PBEsol at r2SCAN's lattice gives C on O's site next to Ta on Hf's site in HfO2 (Pca21) (charge -1, at a 4-fold site of O, C1 symmetry, local vibrational mode: the only one, mainly a stretch of Ta-C) (remark: its lab check passed, but had no case like this) a harmonic frequency ω of 916 cm^-1.
rev-vdW-DF2 predicts that the band of the antisymmetric N-H stretch of weakly hydrogen-bonded NH2 bonded to Si (2 modes per cell) at the reacting site before the step N-H* + SiMe3Cl → N-SiMe2Cl* + CH4 on (0001) surface of β-Si3N4 bearing 6.0 NH2 and 6.0 NH per square nanometer (simulation cell of 1.5 nm²) (remark: such values missed their lab check in r2SCAN+rVV10) has a harmonic band position averaged over modes with intensities as weights of 3491 cm^-1.
r2SCAN+rVV10 predicts that a loss peak (mostly the scissor of NH2 bonded to Si; the higher in wavenumber of 2 such) in the infrared difference spectrum (after less before, reacting groups only, field normal to the surface, 20 cm-1 line width) of the step N-H* + Hf(NEtMe)4 → N-Hf(NEtMe)3* + HNEtMe on (101)-oriented alpha-cristobalite SiO2 with 4.9 surface NH2 sites per nm² (simulation cell of 1.6 nm²) (remark: such values missed their lab check in r2SCAN+rVV10; one of several forms of this termination; the product may have lower forms) has a harmonic frequency ω of 1594 cm^-1.
r2SCAN+rVV10 predicts that a gain peak (mostly the Si-H stretch of SiH3 bonded to C) in the infrared difference spectrum (after less before, reacting groups only, field normal to the surface, 20 cm-1 line width) of the step SiH4(g) → SiH3* + H* (at the two atoms of one dimer (bare Si and bare C)) on pristine Si(001)(2×1) (simulation cell of 2.4 nm²) (remark: the structure has an imaginary mode, so may not be a minimum; the product may have lower forms) has a harmonic frequency ω of 2229 cm^-1.